compound  space group  case  functional  remark  result
CoCu₅  Cmmm  on the lattice of PdCu5  WC  -  density of states within about 0.2 eV of the Fermi energy 0.844 states/eV per atom; spin polarisation in the vicinity of the Fermi level -64.84 %; largest local magnetic moment (spin contribution) 1.437 μB
Li3Pb  Fm-3m  at 3 GPa  r2SCAN  -  density of states within about 0.2 eV of the Fermi energy 0.288 states/eV per atom; Fermi-surface average of v_F 9.101 10⁵ m/s
Zr3Ti3Ge2P  P-62m  -  r2SCAN  -  density of states within about 0.2 eV of the Fermi energy 0.323 states/eV per atom
Mg₅Zr₃  I4/mmm  -  HISS  -  density of states within about 0.2 eV of the Fermi energy 0.745 states/eV per atom
HfWPtS6  P3m1  -  LDA (VWN)  -  density of states within about 0.2 eV of the Fermi energy 0.193 states/eV per atom
Ga₂PN  P4/mmm  -1.2% biaxial strain in the (001) plane  HSE06  -  density of states within about 0.2 eV of the Fermi energy 0.267 states/eV per atom; Fermi-surface average of v_F 6.250 10⁵ m/s; E(ε) − E(0) 3.540 meV atom⁻¹; ⟨σ_∥⟩ (tension positive) -3.767 GPa
CaLuZn  I4mm  -  WC  -  density of states within about 0.2 eV of the Fermi energy 0.891 states/eV per atom; Fermi-surface average of v_F 2.954 10⁵ m/s; orientationally averaged unscreened plasma frequency 3.034 eV; bare in-plane plasma frequency ω_p,ab 3.133 eV; intraband plasma frequency ω_p (E ∥ c) 2.827 eV; ρ_0λ averaged over transport directions 17.72 10⁻¹⁶ Ω m²
SrRuZn  P6̄m2  -  r2SCAN  -  density of states within about 0.2 eV of the Fermi energy 0.772 states/eV per atom; Fermi-surface average of v_F 3.129 10⁵ m/s; intraband plasma frequency ω_p (E ∥ c) 3.597 eV; ρ_0λ averaged over transport directions 15.50 10⁻¹⁶ Ω m²; basal-plane ρλ 16.47 10⁻¹⁶ Ω m²; ρλ product along [001] 13.86 10⁻¹⁶ Ω m²
TaVSn₂  I4mm  at 2 GPa  r2SCAN  -  density of states within about 0.2 eV of the Fermi energy 0.811 states/eV per atom; Fermi-surface average of v_F 3.169 10⁵ m/s
TiRhCu₂  P4/nmm  -  PBEsol  -  density of states within about 0.2 eV of the Fermi energy 0.666 states/eV per atom
dizirconium carbide (Zr₂C)  P3̄m1  -  r2SCAN  -  density of states within about 0.2 eV of the Fermi energy 0.606 states/eV per atom; orientationally averaged unscreened plasma frequency 3.398 eV; bare in-plane plasma frequency ω_p,ab 3.848 eV; intraband plasma frequency ω_p (E ∥ c) 2.241 eV; ρ_0λ averaged over transport directions 18.05 10⁻¹⁶ Ω m²; basal-plane ρλ 14.37 10⁻¹⁶ Ω m²
Ru₂IrSi₃  P4/mmm  -  LAK  -  density of states within about 0.2 eV of the Fermi energy 0.474 states/eV per atom
Fe5Ga  C2/m  +2.4% uniaxial strain along [010]  PBEsol  -  density of states within about 0.2 eV of the Fermi energy 0.630 states/eV per atom; spin polarisation in the vicinity of the Fermi level 7.92 %; largest local magnetic moment (spin contribution) 2.299 μB; E(ε) − E(0) 4.509 meV atom⁻¹; stress along the uniaxial loading direction (positive for tension) 5.489 GPa
fcc aluminum  -  +3.38% shear strain between [001] and [110]  HSE06  -  density of states within about 0.2 eV of the Fermi energy 0.339 states/eV per atom; Fermi-surface average of v_F 16.16 10⁵ m/s
LiO₈  Cm  +4.5% shear strain between [010] and [100]  PBEsol  doubtful: the cells may differ in a second way, such as a distortion that only some of them made, so their differences needn't come from the stated change  density of states within about 0.2 eV of the Fermi energy 0.290 states/eV per atom; E(ε) − E(0) 1.728 meV atom⁻¹; shear stress τ 1.170 GPa
Sc₃Ru₂Ir  P4/mmm  on the lattice of Sc3Ru2Ni  PBEsol  -  density of states within about 0.2 eV of the Fermi energy 0.574 states/eV per atom; intraband plasma frequency ω_p (E ∥ c) 6.576 eV; ρ_0λ averaged over transport directions 8.542 10⁻¹⁶ Ω m²; basal-plane ρλ 8.503 10⁻¹⁶ Ω m²; ρλ product along [001] 8.621 10⁻¹⁶ Ω m²
ordered W₃Ge₀.₅Si₀.₅  Pm3̄  -  r2SCAN  -  density of states within about 0.2 eV of the Fermi energy 0.426 states/eV per atom
TaNi₆In  P6̄m2  -  WC  -  density of states within about 0.2 eV of the Fermi energy 0.441 states/eV per atom
Mg₃RhGa₂  Immm  +1% uniaxial strain along [100]  PBEsol  -  density of states within about 0.2 eV of the Fermi energy 0.460 states/eV per atom; E(ε) − E(0) 0.139 meV atom⁻¹; stress along the uniaxial loading direction (positive for tension) 0.301 GPa
V₄W  R3̄m  -  LDA  -  density of states within about 0.2 eV of the Fermi energy 1.428 states/eV per atom
LaIr2In2  I4/mmm  -  LDA  -  density of states within about 0.2 eV of the Fermi energy 0.532 states/eV per atom
Pt5Ge  C2/m  -  BEEF-vdW  -  density of states within about 0.2 eV of the Fermi energy 0.957 states/eV per atom
SrAgZnGa  R3m  -  HSE06  -  density of states within about 0.2 eV of the Fermi energy 0.375 states/eV per atom; Fermi-surface average of v_F 6.340 10⁵ m/s; G_H 20.33 GPa; Hill-averaged Young's modulus 52.49 GPa; C11 94.34 GPa; C12 30.00 GPa
Au₂InSnSb₂  R3m  -  PBEsol  -  density of states within about 0.2 eV of the Fermi energy 0.444 states/eV per atom; G_H 7.21 GPa; Hill-averaged Young's modulus 20.99 GPa; C11 89.84 GPa; C12 71.46 GPa; C13 77.39 GPa
NaRhF6  R-3  -2.4% biaxial strain in the (0001) plane  PBEsol+SOC  -  density of states within about 0.2 eV of the Fermi energy 0.772 states/eV per atom; largest local magnetic moment (spin contribution) 1.144 μB; maximum absolute local orbital moment 0.279 μB
Ta4Nb2C3  P3m1  -  r2SCAN  -  density of states within about 0.2 eV of the Fermi energy 0.242 states/eV per atom
Pt₂AgGa  P4/mmm  -  LAK  -  density of states within about 0.2 eV of the Fermi energy 0.227 states/eV per atom; Fermi-surface average of v_F 10.72 10⁵ m/s
Ti₂TaMo₃  P3m1  -  LDA  -  density of states within about 0.2 eV of the Fermi energy 1.176 states/eV per atom
Zr2Cu3Si  R-3m  on the lattice of Zr2Rh3Si  N12  doubtful: a missing or small moment may come from starting with too little spin, or none  density of states within about 0.2 eV of the Fermi energy 1.405 states/eV per atom; largest local magnetic moment (spin contribution) 0.000 μB
CaCdCu  P4/nmm  -  AM05  -  density of states within about 0.2 eV of the Fermi energy 0.516 states/eV per atom
CaZnAg₄  F4̄3m  on the lattice of CaMgAg4  PBEsol  -  density of states within about 0.2 eV of the Fermi energy 0.506 states/eV per atom; orientationally averaged unscreened plasma frequency 5.586 eV; ρ_0λ averaged over transport directions 11.72 10⁻¹⁶ Ω m²
Sc₃AlC  P6₃/mmc  -  r2SCAN+rVV10  -  density of states within about 0.2 eV of the Fermi energy 0.288 states/eV per atom